We ran scalar-relativistic CCSD(T) on the Sc + Te system (two neutral atoms in free space) (lowest electronic state found, spin-unrestricted) (remark: unlike r2SCAN's) and found that its net number of unpaired spins at a separation of 1.5 Å is 1.